Simulation summary

r2SCAN gives Ba2Zn3GaAl4 in P-4m2 a Bader partial charge averaged over Ba sites of 1.16 e, a Bader partial charge averaged over Zn sites of -0.94 e, a Bader partial charge averaged over Ga sites of -1.08 e and a Bader partial charge averaged over Al sites of 0.40 e.

r2SCAN+rVV10 predicts that Pb4Po3I2 in C2/m has a Bader partial charge averaged over Pb sites of 0.71 e, a Bader partial charge averaged over Po sites of -0.60 e and a Bader partial charge averaged over I sites of -0.54 e.

r2SCAN+U predicts that Fr3Ce(PO4)2 in P-3m1 has a Bader partial charge averaged over Fr sites of 0.89 e, a Bader partial charge averaged over Ce sites of 2.27 e, a Bader partial charge averaged over P sites of 3.85 e and a Bader partial charge averaged over O sites of -1.58 e.

r2SCAN predicts that Pd6PtBi in P4/mmm has a Bader partial charge averaged over Pd sites of -0.08 e, a Bader partial charge averaged over Pt sites of -0.28 e and a Bader partial charge averaged over Bi sites of 0.74 e.

r2SCAN predicts that Zr2TaAl2 in P4/mbm has a Bader partial charge averaged over Zr sites of 1.16 e, a Bader partial charge averaged over Ta sites of -0.34 e and a Bader partial charge averaged over Al sites of -0.98 e.

r2SCAN gives MnRuP in Amm2 a Bader partial charge averaged over Mn sites of 0.72 e, a Bader partial charge averaged over Ru sites of -0.02 e and a Bader partial charge averaged over P sites of -0.69 e.

r2SCAN gives EuMn2As2 in P-3m1 a Bader partial charge averaged over Eu sites of 1.39 e, a Bader partial charge averaged over Mn sites of 0.83 e and a Bader partial charge averaged over As sites of -1.52 e.

r2SCAN gives CsKHgF6 in P3m1 a Bader partial charge averaged over Cs sites of 0.95 e, a Bader partial charge averaged over K sites of 0.93 e, a Bader partial charge averaged over Hg sites of 1.78 e and a Bader partial charge averaged over F sites of -0.61 e.